1. orthorhombic AlAuNbTi (#47): DFT-r2SCAN EFG V_zz (Ti) 3.17 ×10²¹ V/m², EFG asymmetry parameter η at the Ti site 0.02, size of the Ti NMR quadrupolar coupling C_Q 19.0 MHz, highest pure quadrupole resonance frequency of titanium 4.06 MHz, EFG V_zz (Nb) 3.63 ×10²¹ V/m², EFG asymmetry parameter η at the Nb site 0.78
2. tetragonal Al4Ca2CuPt3 (#115): DFT-r2SCAN EFG V_zz (Ca) 1.37 ×10²¹ V/m², EFG asymmetry parameter η at the Ca site 0.25, size of the Ca NMR quadrupolar coupling C_Q 1.35 MHz, highest pure quadrupole resonance frequency of calcium 0.287 MHz, EFG V_zz (Cu) 3.69 ×10²¹ V/m², EFG asymmetry parameter η at the Cu site 0.00
3. hexagonal CuPrSn (#194): DFT-r2SCAN EFG V_zz (Cu) 5.85 ×10²¹ V/m², EFG asymmetry parameter η at the Cu site 0.00, size of the Cu NMR quadrupolar coupling C_Q 31.1 MHz, highest pure quadrupole resonance frequency of copper 15.6 MHz, EFG V_zz (Sn) -0.18 ×10²¹ V/m², EFG asymmetry parameter η at the Sn site 0.00
4. tetragonal NiSiZn (#129): DFT-r2SCAN EFG V_zz (Ni) 0.30 ×10²¹ V/m², EFG asymmetry parameter η at the Ni site 0.00, size of the Ni NMR quadrupolar coupling C_Q 1.19 MHz, highest pure quadrupole resonance frequency of nickel 0.595 MHz, EFG V_zz (Zn) -4.62 ×10²¹ V/m², EFG asymmetry parameter η at the Zn site 0.00
5. tetragonal AgCaFSe (#129): DFT-r2SCAN EFG V_zz (Se) 12.3 ×10²¹ V/m², EFG asymmetry parameter η at the Se site 0.00, EFG V_zz (F) -0.24 ×10²¹ V/m², EFG asymmetry parameter η at the F site 0.00
6. TiTa2Rh (P4mm): DFT-r2SCAN EFG V_zz (Ti) 0.50 ×10²¹ V/m², EFG asymmetry parameter η at the Ti site 0.00, size of the Ti NMR quadrupolar coupling C_Q 3.01 MHz, highest pure quadrupole resonance frequency of titanium 0.644 MHz, EFG V_zz (Rh) -9.59 ×10²¹ V/m², EFG asymmetry parameter η at the Rh site 0.00
7. triclinic C11H19ClN2Pd (#2): r2SCAN+rVV10 EFG V_zz (Cl) 14.4 ×10²¹ V/m², EFG asymmetry parameter η at the Cl site 0.09, size of the Cl NMR quadrupolar coupling C_Q 28.4 MHz, highest pure quadrupole resonance frequency of chlorine 14.2 MHz
8. triclinic C18H11ClN2S (#2): r2SCAN+rVV10 EFG V_zz (S) -22.3 ×10²¹ V/m², EFG asymmetry parameter η at the S site 0.85, size of the S NMR quadrupolar coupling C_Q 37.4 MHz, highest pure quadrupole resonance frequency of sulfur 20.8 MHz, EFG V_zz (Cl) 34.1 ×10²¹ V/m², EFG asymmetry parameter η at the Cl site 0.14
9. orthorhombic Ag2GeK2Se4 (#70): r2SCAN+rVV10 EFG V_zz (K) -1.70 ×10²¹ V/m², EFG asymmetry parameter η at the K site 0.44, size of the K NMR quadrupolar coupling C_Q 2.47 MHz, highest pure quadrupole resonance frequency of potassium 1.28 MHz, EFG V_zz (Ag) -18.3 ×10²¹ V/m², EFG asymmetry parameter η at the Ag site 0.30
10. monoclinic C12H14CaN2O8 (#12): r2SCAN+rVV10 EFG V_zz (Ca) -0.83 ×10²¹ V/m², EFG asymmetry parameter η at the Ca site 0.62, size of the Ca NMR quadrupolar coupling C_Q 0.821 MHz, highest pure quadrupole resonance frequency of calcium 0.169 MHz, EFG V_zz (N) -7.14 ×10²¹ V/m², EFG asymmetry parameter η at the N site 0.46
11. ZrNiIn (P-62m): DFT-r2SCAN EFG V_zz (Zr) 3.11 ×10²¹ V/m², EFG asymmetry parameter η at the Zr site 0.41, size of the Zr NMR quadrupolar coupling C_Q 13.2 MHz, highest pure quadrupole resonance frequency of zirconium 3.86 MHz, EFG V_zz (In) 5.21 ×10²¹ V/m², EFG asymmetry parameter η at the In site 0.82
12. hexagonal AgGe2In3La3 (#189): DFT-r2SCAN EFG V_zz (In) -7.79 ×10²¹ V/m², EFG asymmetry parameter η at the In site 0.44, size of the In NMR quadrupolar coupling C_Q 145 MHz, highest pure quadrupole resonance frequency of indium 23.9 MHz, EFG V_zz (Ge) -13.4 ×10²¹ V/m², EFG asymmetry parameter η at the Ge site 0.00
13. La3Ni2Zn (P21/c): DFT-r2SCAN EFG V_zz (Zn) 2.97 ×10²¹ V/m², EFG asymmetry parameter η at the Zn site 0.76, size of the Zn NMR quadrupolar coupling C_Q 8.76 MHz, highest pure quadrupole resonance frequency of zinc 2.41 MHz
14. tetragonal Ga2GeLa (#123): DFT-r2SCAN EFG V_zz (La) 2.84 ×10²¹ V/m², EFG asymmetry parameter η at the La site 0.00, size of the La NMR quadrupolar coupling C_Q 14.1 MHz, highest pure quadrupole resonance frequency of lanthanum 3.03 MHz, EFG V_zz (Ga) 5.69 ×10²¹ V/m², EFG asymmetry parameter η at the Ga site 0.50
15. triclinic C11H7ClFN3O (#2): r2SCAN+rVV10 EFG V_zz (O) -15.9 ×10²¹ V/m², EFG asymmetry parameter η at the O site 0.14, size of the O NMR quadrupolar coupling C_Q 9.81 MHz, highest pure quadrupole resonance frequency of oxygen 2.93 MHz, EFG V_zz (Cl) 34.9 ×10²¹ V/m², EFG asymmetry parameter η at the Cl site 0.13
16. RhF3 (Pnma): DFT-r2SCAN EFG V_zz (Rh) -2.13 ×10²¹ V/m², EFG asymmetry parameter η at the Rh site 0.30